Ta₅WC₆ (Cmmm, No. 65), (010) facet, film thickness 13.4 Å; PET-OMAD-S (machine-learned potential); surface energy σ: 1.50 J/m²
SnCdTe2 (R-3m), neutral Te vacancy, 28-atom cell, from the pure elements; PET-MAD-S 1.6 (machine-learned potential); defect formation enthalpy ΔHf: 1.71 eV
SnGe (P3m1, No. 156), (112̄0) facet, 8.6-Å-thick slab passivated with hydrogen; r2SCAN; ionization potential (IP): 4.58 eV
Ga₂TeSe (P3m1, No. 156); PBE+D3; heat of formation: -0.46 eV per atom
2H-WTe2 (P63/mmc); rev-vdW-DF2; conduction-band effective mass: 0.42 m_e
TaMoS₄ (P6̄m2, No. 187), S-site As (next to 3 Ta), As doping level: 6.25%; PBE; average DOS within approximately ±0.4 eV of the Fermi level: 0.365 states/eV per atom
Mg₂SiO₄ (P3̄m1, No. 164), O-site F (site 1 of 2), 1-in-24 replacement; PBEsol+D3(BJ); net magnetic moment of the simulation cell (spin only): 1 μB; largest single-site spin moment (m_max): 0.292 μB
beta-Si₃N₄, neutral N vacancy (site 1 of 2), calculated in a cell of 28 atoms; WC (remark: doubtful); net magnetic moment of the simulation cell (spin only): 1 μB
In₂PN (P4̄m2, No. 115), P-site Ge, 1-in-8 replacement; PW91; calculated energy of the lowest unoccupied state relative to the highest occupied state: 0.000 eV
Al₂NP (P3m1, No. 156), P-site Se, 1-in-9 replacement; PBEsol; unit-cell edge length a: 3.471 angstrom; lattice constant c: 5.802 angstrom; doped-site bond distance d_avg, averaged over the 4 nearest neighbours: 2.407 angstrom; ΔV/V (per-atom volumes): 1.266 %
ZnSiO₃ (R32, No. 155), neutral Zn vacancy, calculated in a cell of 40 atoms; PBEsol+D3 (remark: doubtful); net magnetic moment of the simulation cell (spin only): 1.925 μB
GaAlO₃ (R3̄, No. 148), (0001) facet, film thickness 4.5 Å; HSE06@PBE; ionization potential (IP): 7.20 eV
Heusler Ni₂MnSn, (110) facet, film thickness 6.3 Å; r²SCAN+rVV10; average DOS within approximately ±0.2 eV of the Fermi level: 0.493 states/eV per atom; spin polarization ratio near the Fermi energy: -15.57 %; largest single-site spin moment (m_max): 4.035 μB
MnPd₂Li (Fm3̄m, No. 225), (110) facet, film thickness 6.4 Å; r2SCAN; spin polarization ratio near the Fermi energy: 9.78 %; largest single-site spin moment (m_max): 4.176 μB
CoPdGe2 (Pmn21), (100) surface, 5.1 Å film; PBEsol; surface energy σ: 1.57 J/m²
Al₄P₃As (P4̄m2, No. 115), neutral As vacancy, (001)-oriented, in-plane biaxial strain of +1.5%, supercell size 32 atoms; PBEsol (remark: doubtful); net magnetic moment of the simulation cell (spin only): 1 μB